At the RPBE on r2SCAN geometries level, dissolved Zn in ZrC (space group Fm-3m) (rich limits set by the pure elements or spontaneous vacancies, ignoring other compounds) (remark: the same calculation in r2SCAN missed its lab check) shows an equilibrium Ea for C-vacancy-assisted diffusion from the ground-state site, Zr-rich of 2.91 eV and a C-rich equilibrium activation enthalpy of diffusion via V_C, with its most stable site as the zero of energy of 3.78 eV.